Computed values

With r2SCAN, we obtain for substitutional Fe on the B site (Fe_B) in B2Nb in P6/mmm, hexagonal a Bader charge on Fe of -0.67 e, an atomic magnetic moment of iron of 0 Bohr magnetons, a relaxation volume of 7.0 Å^3 and a minimum Fe-B distance of 1.89 Å.

With HSE06, we obtain for Cr on Hf's site in HfZrO4 in Pc (net spin 3 μB at charge -1 and 4 μB at charge -2) (remark: the host also self-traps holes; such energies were too low in their lab check) a photon energy of vertical emission on hole capture at charge -2, if radiative of 2.76 eV.

With RPBE ΔSCF on r2SCAN+rVV10 geometries, we obtain for an F atom (bonded to C, and to Mo of the surface) of intact adsorbed CF2 on p(2×1)-O/Mo(110) (0.5 ML, threefold hollow) (adsorption density 0.89 nm⁻²) (remark: its lab check passed, but had no case like this) a F 1s binding energy (referenced to the Fermi level, calibrated to one measured line) of 685.39 eV.

With transition-state theory on rev-vdW-DF2//r2SCAN+rVV10, we obtain for the reaction C2H5* → H* + C2H4(g) (β-hydride elimination; the group's β H atom goes to a surface N atom that is three or more bonds from its site) at two bonded surface atoms (In-C2H5 and N-H) on otherwise clean InN(10-10) surface (1.61 nm² supercell) (remark: not checked against measurements) a decadic logarithm of the kinetic constant for passing over the barrier, k in s⁻¹, at 400 °C of 7.2, a decadic logarithm of the kinetic constant for passing over the barrier, k in s⁻¹, at 550 °C of 8.4 and a decadic logarithm of the kinetic constant for passing over the barrier, k in s⁻¹, at 700 °C of 9.2.

Calculations on SiH2Cl2 adsorbed on bare Ge(111), with adatoms and rest atoms (2×2) (coverage 0.60 per nm², reacted: split into SiH2Cl (on Ge) and Cl (on Ge), 1 Si-Cl bond opened) with rev-vdW-DF2//r2SCAN+rVV10 (remark: the same calculation in r2SCAN+rVV10 missed its lab check; other products may be lower) yield an adsorption energy of the reacted state relative to the gas-phase molecule (negative if exothermic) of -0.97 eV.

With rev-vdW-DF2, we obtain for the band of the antisymmetric Hf-Cl stretch of Cl bonded to Hf (one mode per cell) at the reacting site before the step O-HfCl3* + MeOH → O-HfCl2(OMe)* + HCl (earlier: HfCl4 binds at O-H and loses Cl as HCl) on α-cristobalite SiO2(101) surface with 4.9 single silanol groups per nm² (1.6 nm² surface cell) (remark: not checked against measurements; less sure, as it couples to atoms that were held) an infrared intensity I⊥ (per cell, field perpendicular to the surface plane) of 4.5 km/mol.

With r2SCAN, we obtain for N_O with added H near the a-SiO2/a-InGaZnO4 interface (d_int = 1.1 Å (in a-InGaZnO4, from interface #2)) (remark: one site in one model; one charge is only metastable; the glass itself may hold the carrier; the passivant doesn't stay bonded at the defect; includes a wider rearrangement of the stack; an unsure charge correction; the same calculation in HSE06 missed its lab check) a (+2/+1) charge transition level above the VBM of amorphous InGaZnO4 of -0.29 eV.

With HSE06, we obtain for Fe on Ga's site next to Zn on Ga's site in wurtzite GaN in P63mc (in its lowest form at each charge) (remark: not checked against measurements) a relaxation volume ΔV_rel of the 0 charge state of 1.9 Å^3, a strain derivative of the formation energy in charge state 0 under tensile biaxial strain in the (001) plane of -9 meV/%, a strain derivative of the defect formation energy for uniaxial stress along [100] (tensile strain positive), charge state 0, minimum over defect orientations of -23 meV/% and a strain sensitivity of the defect formation energy under [100] uniaxial tensile stress, signed maximum over orientations (q = 0) of 35 meV/%.

With r2SCAN, we obtain for substitutional Ag on the B site (Ag_B) in B2Hf in P6/mmm, hexagonal (rich limits from the elemental reference phases or the onset of spontaneous vacancy formation, neglecting secondary compound phases) (remark: not checked against measurements; may not be converged with the cell's size) a solution energy of Ag under Hf-rich conditions, relative to bulk Ag of 4.43 eV and a solution energy of Ag under B-rich conditions, relative to bulk Ag of 6.03 eV.

Calculations on solid Cr(C5H5)(CO)3H (molecular crystal, space group P21/c, 4 formula units per primitive cell) with rev-vdW-DF2 (remark: this method missed its lab check on differences between like compounds; melting and decomposition are ignored; this method overstates metal-organics' vapor pressures, on average over tenfold; this functional's sublimation energies depend on the pseudopotentials) yield a decimal logarithm of the saturated vapour pressure in Pa at 0 °C of 0.0, a decimal logarithm of the saturated vapour pressure in Pa at 25 °C of 1.3, a decimal logarithm of the saturated vapour pressure in Pa at 50 °C of 2.4, a decimal logarithm of the saturated vapour pressure in Pa at 100 °C of 4.1 and a T_sub(P_vap = 1 Torr) of 317 K.

Calculations on an O atom (bonded to 2 In and 1 Zn; 2.78 Å from the defect) at an O vacancy (charge 0; the missing O was bonded to 2 Ga and 1 Zn; nearest metals Ga at 1.5 Å, Ga at 1.7 Å, Zn at 2.1 Å, Ga at 3.2 Å and In at 3.5 Å) in amorphous indium gallium zinc oxide with an atomic ratio of In:Ga:Zn = 10:1:1 with r2SCAN (remark: not checked against measurements; a learned potential made the glass; it may ionize in a larger cell; with the core hole its sign may differ) yield an O 1s XPS binding energy shift (initial-state approximation) referenced to the mean of all O sites in the defect-free film of -0.58 eV and an initial-state oxygen 1s core-electron binding energy minus that of the same atom without the defect of 0.19 eV.

Calculations on the surface reaction CH3CH(CH3)NCCH3_ads → CH3CH(CH2)NCCH3_ads + H_ads on CoSi2(110), Co/Si termination with rev-vdW-DF2 yield a stretched C-H bond length in the TS geometry (bond breaking) of 1.59 Å, a magnitude of the imaginary frequency at the transition state in the rigid-slab approximation of 894 1/cm, a net Bader charge of the adsorbate at the transition state of -1.14 e and a zero-point energy correction to the forward activation energy of -0.15 eV.

With HSE06 on r2SCAN geometries, we obtain for an In atom (neighbours O at 2.10, 2.20, 2.23, 2.24 and 2.41 Å; H at 1.80 Å; nearest metal Zn at 3.09 Å; 1.8 Å from the defect) at an O vacancy with one H 3.4 Å away (charge -1; as H on metal; the missing O was bonded to 3 In and 1 Ga; the metals nearest to the vacant site are Ga at 1.5 Å, Zn at 1.9 Å, Ga at 2.2 Å, Zn at 3.2 Å and Ga at 3.3 Å) in amorphous-phase InGaZnO4 (remark: such values missed their lab check, which had only other elements; a learned potential made the glass; metals trap two of the electrons, and in HSE06 such forms are almost never as stable as charge +1) a nuclear quadrupole interaction constant C_Q(¹¹⁵In) of -302 MHz and an EFG asymmetry parameter η of 0.73.

Calculations on Pt on W's site in amorphous Ni55W45 (mean over sites) with r2SCAN (remark: a learned potential made the glass) yield a Bader charge of Pt of -1.07 e, an atomic volume of Pt from Bader analysis of 18.3 Å^3, a local moment on the Pt atom of 0 Bohr magnetons and a distance from Pt to its nearest neighbor of 2.55 Å.

With DD-RSH-CAM, we obtain for substitutional S on the As site (S_As) in Al4AsSb3 in P-43m, cubic (ordered alloy) (remark: this method missed its lab check) a highest stable charge state of 1 e and a minimum stable charge q_min of 0.00 e.

With PBEsol on rescaled r2SCAN geometries, we obtain for the V_N–I complex in NTa in P-62m, hexagonal (remark: not checked against measurements; the small cell strains the interstitial, raising its energy; the small cell strains the trapped impurity, raising its energy) a common logarithm of the vacancy content per matrix atom that puts half of the I in I–vacancy complexes at 100 °C of -44.5, a common logarithm of the vacancy content per matrix atom that puts half of the I in I–vacancy complexes at 400 °C of -24.6 and a common logarithm of the vacancy content per matrix atom that puts half of the I in I–vacancy complexes at 800 °C of -15.3.

With r2SCAN+rVV10, we obtain for wurtzite AlN with As on 2.08% of the anion sites (stress-free, Al48N47As cell) (remark: this method missed its lab check) an optical dielectric constant normal to the c-axis of 4.31 and a high-frequency relative permittivity ε∞ along c of 4.52.

With ωB97M-V/SMD//B3LYP-D4, we obtain for the Si-N cleavage reaction in the SiN_x wet etch by aqueous HF (model cluster Si(NH2)2(OH)-NHSiH3) (no added explicit waters, c(etchant) = 1 mol dm⁻³, via an associative pathway) (remark: this method missed its lab check) an electronic complexation energy (reactant complex minus separated reactants) of -42.8 kJ/mol, an electronic energy of the Si–F bond-forming first transition state with respect to the separated reactants of -36.3 kJ/mol, an electronic energy of INT1 (adduct) relative to the isolated reactants of -128.7 kJ/mol, an electronic energy ΔE of the second TS (transfer of H) measured from the separated reactants of -2.5 kJ/mol, an E_elec rel. to isolated reactants (2nd intermediate, adduct) of -67.8 kJ/mol and a ΔE(TS3, Si–N cleavage) relative to isolated reactants of -56.9 kJ/mol.

Calculations on the solution-phase reaction H2O + Sn(OH)3(OSiF3) → SiF3(OH) + Sn(OH)4 (solvent: water) (non-ionized species at 1 mol·L⁻¹ in pure water, solvent not modeled explicitly) with DLPNO-CCSD(T)/CBS//B3LYP-D4 plus ωB97M-V/SMD solvation (remark: checked against only a few measurements) yield a ΔG_rxn at 25 °C of 1.5 kJ/mol.

With vdW-DF2, we obtain for CO adsorbed on clean tetragonal W2N(001) (β-Mo2N type) (intact molecule, surface coverage 0.68 nm^-2) (remark: the surface is metastable, as it has a lower form) a shortest C_ads–W_surf bond distance of 2.06 Å.

With r2SCAN+rVV10, we obtain for a slab model of the monoclinic ZrO2 (111) surface (P21/c, free-standing, 6 cation layers) (Zr-site Al doping in the second metal layer, 2 Al and 1 vacant O site per 49 Å² of film, uncapped) (remark: not checked against measurements) an Al solution energy referenced to α-Al2O3 and m-ZrO2 of 1.129 eV per Al and a Δ(E_vac,near − E_vac,far) on doping (faces near to and far from the dopants) of -0.16 eV.

With rev-vdW-DF2//r2SCAN+rVV10, we obtain for the removal of one surface atom as SiCl2(g) on OH-terminated Si(111) (one OH per top Si) with 7.8 OH per nm² replaced by Cl (1.15 nm² supercell) (remark: not checked against measurements; an upper bound; its electronic state is in doubt) an E_rem, lowest value among the sites found, any ligands sourced from the surface of 5.12 eV.

With r2SCAN+rVV10, we obtain for substitutional Re on the Zn site (Re_Zn) in MgSe2Zn in P-4m2, tetragonal (ordered alloy) (remark: the spin is unsure) a N_unpaired (q = +3) of 2, a N_unpaired (q = +2) of 1, a N_unpaired (q = +1) of 0.0, a N_unpaired (q = 0) of 1, a N_unpaired (q = -1) of 4 and a local magnetic moment on the Re atom in charge state +3, within its PAW sphere of 1.41 Bohr magnetons.

With r2SCAN ΔSCF, we obtain for an O atom (bonded to 1 W at 2.10 Å and 2 Hf at 2.13 to 2.17 Å; 2.5 Å from the defect's centre; 2.2 Å into the monoclinic HfO2(010) from the electrode's outer plane) at an O vacancy (3.9 Å into the monoclinic HfO2(010) from the electrode's outer plane) in a stack of W(110)/m-HfO2(010)/W(110) stack with 5.6 extra O atoms per nm² (remark: atoms' shifts narrowly missed their lab check; one small model of the interface; includes a wider rearrangement of the stack; the oxide's binding energies are probably too high) an O 1s BE (vs. EF, calibrated to one measured line) of 530.06 eV.

With RPBE, we obtain for In migration in bulk Cu (remark: the same calculation in r2SCAN missed its lab check) a relative energy of substitutional In, referenced to the most stable In state there of 0.00 eV and an energy of substitutional In paired with an Cu-site vacancy, relative to the lowest-energy In state there of 0.76 eV.

With PBE0-D3(BJ)/SMD//B3LYP-D4, we obtain for the aqueous cleavage of the Si-F bond of Si(SiH3)3-F (a cluster model of silicon after a halogen's etch) by water (1 further explicit water, in pure water, an alternative to the lowest path found, associative path) (remark: this method missed its lab check) a Gibbs free energy of activation ΔG‡ at 25 °C for the greatest climb from the reactants or any previously reached minimum of 111.5 kJ/mol.

Calculations on a Ga atom (bonded to 4 O; 3.39 Å from the defect) at interstitial H (charge -1; as H on metal; nearest metals Ga at 1.7 Å, Ga at 1.9 Å, Ga at 2.8 Å, Ga at 3.2 Å and Ga at 3.3 Å) in amorphous Ga2O3 with r2SCAN (remark: not checked against measurements; a learned potential made the glass; usually not the lowest form at this charge; without the cell's charged background, about 0.2 eV higher per unit of positive charge; with the core hole its sign may differ) yield a Ga 1s XPS binding energy shift (initial-state approximation) referenced to the mean of all Ga sites in the defect-free film of -0.28 eV and an initial-state gallium 1s core-electron binding energy minus that of the same atom without the defect of -0.03 eV.

Calculations on the gas-phase protolysis SiHFI2 + HF → SiF2I2 + H2 with ωB97X-D3(BJ) yield an entropy of reaction at 298 K and 1 bar of -30.7 J/(mol K) and a ZPE contribution to the enthalpy of reaction of -12.7 kJ/mol.

With harmonic transition-state theory on optB88-vdW//rev-vdW-DF2, we obtain for the reaction Si3H8(a) + F(a) → SiH3SiH2SiH2(a) + HF(a) on Si-terminated (112) tetragonal MoSi2 precovered to 14.5 F per nm² (supercell area of 1.24 nm²) (remark: the same calculation in rev-vdW-DF2 missed its lab check on clean surfaces' barriers; the surface itself rearranges; the layer rearranges into a lower form than its reference; the layer has a lower arrangement that the search missed; the barrier may be far too high, as the path may not begin at the reactant's lowest pose; the layer rearranges into a higher form than its reference, and a lower one may exist; may include a further rebuilding of the surface) a common logarithm of the rate constant of the forward reaction in s⁻¹ per site, at 200 °C and unit coverages of -23.2, a common logarithm of the rate constant of the forward reaction in s⁻¹ per site, at 300 °C and unit coverages of -17.0 and a common logarithm of the rate constant of the forward reaction in s⁻¹ per site, at 400 °C and unit coverages of -12.7.

With LC-ωPBE-D3(BJ)/SMD//B3LYP-D4, we obtain for H3PO4-mediated Si–N bond scission in the SiCN model cluster SiF3-N(CH3)SiH3 in water (extra explicit waters: 3, etchant: 1 M, mechanism: associative) (remark: this method missed its lab check; no saddle was found, so a constrained structure stands in for it) a G_TS4 − ΣG(isolated reactants) at 25 °C (cleavage of the Si–N bond and transfer of H) of 8.2 kJ/mol.

With rev-vdW-DF2, we obtain for the elementary step Ir(CH2CHCH2)(CO)3* → Ir(CH2CHCH2)(CO)2* + CO* over Ir(211) in the presence of 2.2 preadsorbed CH2CHCH2 species per nm² (supercell area of 1.82 nm²) a stretched Ir-C bond length in the TS geometry (bond breaking) of 2.40 Å, a magnitude of the imaginary frequency at the transition state in the rigid-slab approximation of 127 1/cm, a net Bader charge of the adsorbate at the transition state of -0.82 e and a zero-point energy correction to the forward activation energy of -0.05 eV.

With LAK on r2SCAN geometries, we obtain for the metal atom (of those within 4 Å) whose 1s level changes most at interstitial H (charge +1) in amorphous indium gallium zinc oxide with an atomic ratio of In:Ga:Zn = 4:1:1 (remark: such values missed their lab check, which had only other elements; a learned potential made the glass; some sites aren't minima in HSE06; some sites include a lasting rearrangement of the glass) a ¹¹⁵In NMR quadrupolar coupling magnitude abs(C_Q), averaged over 22 In sites of 211 MHz, a smallest ¹¹⁵In NMR quadrupolar coupling magnitude C_Q among 22 sites where the atom in question is indium of 79 MHz, a maximum magnitude of the ¹¹⁵In quadrupolar coupling constant C_Q over 22 In sites of 343 MHz, a standard deviation (1σ) of the magnitude of the ¹¹⁵In quadrupolar coupling constant C_Q over 22 In sites of 71 MHz, a mean absolute ¹¹⁵In NQCC (C_Q) for the 10 sites with 5 O in the first coordination shell of 244 MHz and a mean absolute ¹¹⁵In NQCC (C_Q) for the 12 sites with 6 O in the first coordination shell of 184 MHz.